Computed values

| Crystal | Symmetry | System | Method | Average nearest-neighbour interatomic distance [Å] | Film thickness t from the outermost nuclear positions [Å] | Shortest interatomic distance [Å] |
|---|---|---|---|---|---|---|
| trigonal B3P2As (11-20) | P3m1 | 9.8 Å thick | DFT-r2SCAN | 1.946 | 8.784 | 1.892 |
| orthorhombic Nb2TiSi6 (001) | C222 | 6.6 Å thick | DFT-r2SCAN | 2.549 | 4.359 | 2.537 |